DFT results

- Y4PtGa3 (space group Cm, #8): r2SCAN a 22.16 Å, cell parameter along the b axis 4.339 Å, c 3.965 Å
- TaNbCo (space group Fmmm, #69), substitutional Zn on the Co site (Zn_Co), substituted fraction x = 1/12: r2SCAN a 4.968 Å, cell parameter along the b axis 8.549 Å, c 8.743 Å, average nearest-neighbor distance at the 10-coordinate dopant site 2.638 Å, ΔV_atom/V_atom 0.782 %
- Mo2C (space group P-31m): r2SCAN a 5.215 Å, c 4.754 Å
- In2PSb (space group P-3m1): r2SCAN a 4.003 Å, c 21.08 Å, density 6.511 g/cm³, mean nearest-neighbor separation 2.835 Å, separation of the closest pair of atoms 2.692 Å
- Sr2Pt2Sn (space group P-1, #2), substitutional Ca on the Sr site (Ca_Sr), substituted fraction x = 1/12: r2SCAN a 5.898 Å, cell parameter along the b axis 5.885 Å, c 8.428 Å, average nearest-neighbor distance at the 15-coordinate dopant site 3.483 Å, ΔV_atom/V_atom -0.769 %
- ScZr2Zn5 (space group I4/mmm): r2SCAN a 4.470 Å, c 13.63 Å, density 6.759 g/cm³, mean nearest-neighbor separation 2.750 Å, separation of the closest pair of atoms 2.730 Å
- Pt2Sn3 (space group P63/mmc, #194), substitutional Ag on the Sn site (Ag_Sn) (10-fold site), x_Ag = 16.7%: r2SCAN a 4.255 Å, c 13.49 Å, average nearest-neighbor distance at the 10-coordinate dopant site 3.010 Å, ΔV_atom/V_atom -2.011 %
- Co2NiCu3Al6 (space group P1, #1), substitutional Mg on the Cu site (Mg_Cu) (site 2 of 3), substituted fraction x = 1/9: PBEsol a 5.035 Å, cell parameter along the b axis 5.035 Å, c 6.495 Å, average nearest-neighbor distance at the 8-coordinate dopant site 2.630 Å, ΔV_atom/V_atom 1.780 %